Within r²SCAN+rVV10, Ti₂Ni₃Si₄(110) surface (space group Cmce, #64) (9.4-Å-thick slab) is found to have a DOS near EF (about ±0.2 eV) of 0.416 states/eV per atom.
Within PBEsol, CaZnTeO₅(010) surface (space group C2/c, #15) (9.2-Å-thick slab) is found to have an E_surf of 1.62 J m-2.